## Ir (space group No. 225), cleavage along a (111) plane doped with Pb at Ir sites, Pb coverage 3.91 atoms nm⁻² or 1 per 4 primitive 1×1 cells, no net cell charge, cleavage through a 2.22 Å interlayer gap
r2SCAN results
remark: not checked against measurements
change in the rigid work of separation per Pb atom (from the pure crystal's): -1.80 eV
peak traction (in rigid separation): 32.3 GPa
relative change in the peak traction (from the pure crystal's): -23.9 %